First-principles data

[r2SCAN-D4/SMD//B3LYP-D4] the aqueous reaction HF + AlCl2(AsH2)(H2O) → AsH3 + AlFCl2(H2O), undissociated molecules at 1 mol/L in pure water, no explicit solvent (remark: checked against only a few measurements; the continuum hydrates HF too weakly): Gibbs energy of reaction at 25 °C = -135.6 kJ/mol
[ωB97M-V/C-PCM//B3LYP-D4] aq. reaction producing Si(OH)2(GeH3)(SiH3) + GeH4 from H2O + Si(OH)(GeH3)2(SiH3), undissociated molecules at 1 mol/L in pure water, no explicit solvent (remark: checked against only a few measurements): Gibbs energy of reaction at 25 °C = -89.2 kJ/mol
[LC-ωPBE-D3(BJ)/SMD//B3LYP-D4] aq. reaction producing SiH3(OH) + GeF2Cl(OH) from HCl + GeF2(OH)(OSiH3), undissociated molecules at 1 mol/L in pure water, no explicit solvent (remark: checked against only a few measurements): Gibbs energy of reaction at 25 °C = -18.5 kJ/mol
[ωB97M-V/SMD//B3LYP-D4] aq. reaction producing GeF(OH) + Ge(OH)2 from HF + Ge(OH)(OGeOH), undissociated molecules at 1 mol/L in pure water, no explicit solvent (remark: checked against only a few measurements; the continuum hydrates HF too weakly): Gibbs energy of reaction at 25 °C = -41.4 kJ/mol, electronic energy of reaction = -34.4 kJ/mol
[ωB97M-V/SMD//B3LYP-D4] the aqueous reaction H3PO4 + TiF3(NH2) → NH3 + TiF3(OP(O)(OH)2), undissociated molecules at 1 mol/L in pure water, no explicit solvent (remark: checked against only a few measurements): Gibbs energy of reaction at 25 °C = -41.4 kJ/mol, electronic energy of reaction = -53.1 kJ/mol
[PBE0-D3(BJ)/SMD//B3LYP-D4] aqueous exchange reaction with reactants H3PO4 + W(O)2(OH)(NHW(O)2(OH)) and products W(O)2(OH)(OP(O)(OH)2) + W(O)2(OH)(NH2), undissociated molecules at 1 mol/L in pure water, no explicit solvent (remark: checked against only a few measurements): Gibbs energy of reaction at 25 °C = -36.9 kJ/mol
[PBE0-D3(BJ)/SMD//B3LYP-D4] aq. reaction producing ZnF(OH)(H2O)2 + TeH2 from HF + Zn(OH)(TeH)(H2O)2, undissociated molecules at 1 mol/L in pure water, no explicit solvent (remark: checked against only a few measurements; the continuum hydrates HF too weakly): Gibbs energy of reaction at 25 °C = 26.5 kJ/mol
[r2SCAN-D4/SMD//B3LYP-D4] aq. reaction producing SiF3(OH) + Zr(OH)4 from H2O + Zr(OH)3(OSiF3), undissociated molecules at 1 mol/L in pure water, no explicit solvent (remark: checked against only a few measurements): Gibbs energy of reaction at 25 °C = 23.3 kJ/mol
[ωB97M-V/C-PCM//B3LYP-D4] the aqueous reaction Si(OH)3(N(CH3)(SiH3)) + H3PO4 → SiH3(NHCH3) + Si(OH)3(OP(O)(OH)2), undissociated molecules at 1 mol/L in pure water, no explicit solvent (remark: checked against only a few measurements): Gibbs energy of reaction at 25 °C = -41.7 kJ/mol
[PBE0-D3(BJ)/SMD//B3LYP-D4] H2O2 + In(NH2)2(NH3)(NHIn(NH2)2(NH3)) → In(NH2)2(NH3)(OOH) + In(NH2)3(NH3) (in water), undissociated molecules at 1 mol/L in pure water, no explicit solvent (remark: checked against only a few measurements): Gibbs energy of reaction at 25 °C = -16.3 kJ/mol
[r2SCAN-D4/SMD//B3LYP-D4] aq. reaction producing SiF3(OH) + PH3 from SiF3(PH2) + H2O, undissociated molecules at 1 mol/L in pure water, no explicit solvent (remark: checked against only a few measurements): Gibbs energy of reaction at 25 °C = -90.5 kJ/mol
[ωB97M-V/C-PCM//B3LYP-D4] aq. reaction producing H2SO4 + Si(OH)3(SiH3) from S(O)2(OH)(OOH) + SiH(OH)2(SiH3), undissociated molecules at 1 mol/L in pure water, no explicit solvent (remark: checked against only a few measurements): Gibbs energy of reaction at 25 °C = -467.3 kJ/mol
[ωB97M-V/C-PCM//B3LYP-D4] aqueous reaction Si(NH2)3(OSi(OH)3) + H3PO4 → Si(OH)(NH2)3 + Si(OH)3(OP(O)(OH)2), undissociated molecules at 1 mol/L in pure water, no explicit solvent (remark: checked against only a few measurements): Gibbs energy of reaction at 25 °C = 11.0 kJ/mol
[LC-ωPBE-D3(BJ)/SMD//B3LYP-D4] aq. reaction producing GeF2(OH)(SiH3) + SiH4 from HF + GeF(OH)(SiH3)2, undissociated molecules at 1 mol/L in pure water, no explicit solvent (remark: checked against only a few measurements; the continuum hydrates HF too weakly): Gibbs energy of reaction at 25 °C = -58.8 kJ/mol
[PBE0-D3(BJ)/SMD//B3LYP-D4] the aqueous reaction CH3C(O)OOH + H16GeOSi9 (SMILES [OH][Ge]12[SiH2][SiH]3[SiH2][SiH]([SiH2][SiH]([SiH2]3)[SiH2]1)[SiH2]2) → CH3COOH + H16GeO2Si9 (SMILES [OH][Ge]12[O][SiH2][SiH]3[SiH2][SiH]([SiH2][SiH]([SiH2]3)[SiH2]1)[SiH2]2), undissociated molecules at 1 mol/L in pure water, no explicit solvent (remark: checked against only a few measurements): Gibbs energy of reaction at 25 °C = -401.2 kJ/mol
[PBE0-D3(BJ)/SMD//B3LYP-D4] conversion of In(OH)2(NHInF2(H2O))(H2O) into In(OH)2(NH2)(H2O) and InF2(OH)(H2O) by reaction with H2O in water, undissociated molecules at 1 mol/L in pure water, no explicit solvent (remark: checked against only a few measurements): Gibbs energy of reaction at 25 °C = 18.1 kJ/mol
[r2SCAN-D4/SMD//B3LYP-D4] the aqueous reaction H2O2 + GeF3(NH2) → NH3 + GeF3(OOH), undissociated molecules at 1 mol/L in pure water, no explicit solvent (remark: checked against only a few measurements): Gibbs energy of reaction at 25 °C = 26.1 kJ/mol
[PBE0-D3(BJ)/SMD//B3LYP-D4] the aqueous reaction S(O)2(OH)(OOH) + H15FOSi10 (SMILES O[Si]1(F)[SiH]2[SiH2][SiH]3[SiH2][SiH]([SiH2]2)[SiH2][SiH]1[SiH2]3) → H2SO4 + H15FO2Si10 (SMILES O[Si]1(F)O[SiH]2[SiH2][SiH]3[SiH2][SiH]([SiH2]2)[SiH2][SiH]1[SiH2]3), undissociated molecules at 1 mol/L in pure water, no explicit solvent (remark: checked against only a few measurements): Gibbs energy of reaction at 25 °C = -513.9 kJ/mol
[LC-ωPBE-D3(BJ)/SMD//B3LYP-D4] aq. reaction producing HCl + SiH(OH)2(OGeH3) from HOCl + SiH(OH)2(GeH3), undissociated molecules at 1 mol/L in pure water, no explicit solvent (remark: checked against only a few measurements): Gibbs energy of reaction at 25 °C = -386.6 kJ/mol
[LC-ωPBE-D3(BJ)/SMD//B3LYP-D4] aq. reaction producing SiH(GeH3)2(ONH2) + GeH4 from NH2OH + SiH(GeH3)3, undissociated molecules at 1 mol/L in pure water, no explicit solvent (remark: checked against only a few measurements): Gibbs energy of reaction at 25 °C = -31.5 kJ/mol
[ωB97M-V/C-PCM//B3LYP-D4] aq. reaction producing SiH3(NH2) + SiF2(NH2)(OOH) from SiF2(NH2)(NHSiH3) + H2O2, undissociated molecules at 1 mol/L in pure water, no explicit solvent (remark: checked against only a few measurements): Gibbs energy of reaction at 25 °C = -7.5 kJ/mol
[r2SCAN-D4/SMD//B3LYP-D4] aq. reaction producing P(O)(OH)2(OSnOH) + Sn(OH)2 from H3PO4 + Sn(OH)(OSnOH), undissociated molecules at 1 mol/L in pure water, no explicit solvent (remark: checked against only a few measurements): Gibbs energy of reaction at 25 °C = -44.5 kJ/mol
[DLPNO-CCSD(T)/CBS//B3LYP-D4 plus ωB97M-V/SMD solvation] NH3 + Hf(OH)3(OHf(OH)3) → Hf(OH)3(NH2) + Hf(OH)4 (in water), undissociated molecules at 1 mol/L in pure water, no explicit solvent (remark: checked against only a few measurements): Gibbs energy of reaction at 25 °C = 84.1 kJ/mol
[PBE0-D3(BJ)/SMD//B3LYP-D4] aqueous reaction HF + H7FO12Si8 (SMILES F[Si]12O[SiH]3O[SiH]4O[SiH]5O[SiH](O3)O[SiH](O[SiH](O5)O[SiH](O4)O1)O2) → H8F2O12Si8 (SMILES O[SiH]1O[SiH]2O[SiH]3O[SiH](O1)O[SiH]1O[SiH](O3)O[SiH](O2)O[Si](F)(F)O1), undissociated molecules at 1 mol/L in pure water, no explicit solvent (remark: checked against only a few measurements; the continuum hydrates HF too weakly): Gibbs energy of reaction at 25 °C = 0.3 kJ/mol